DFT results

Q: What does r²SCAN give for Al5InN6 (P31m)?
A: The effective mass of electrons is 0.30 m0.

Q: What does GGA-PBE give for La2SSe2 (P-6m2) (+2.4% biaxial strain in the (10-10) plane)?
A: The cell volume per atom is 35.9 Å^3/atom.

Task: estimate the GGA-PBE result for Nb2O6Pb (R3) (+1% (0001) biaxial strain).
Answer: calculated smallest valence-to-conduction band gap at the same k-point 2.655 eV

Q: What does MACE-MPA-0 (machine-learned potential) give for N4Nb3Zr (Pm-3m)?
A: The ΔHf is -1.13 eV atom⁻¹.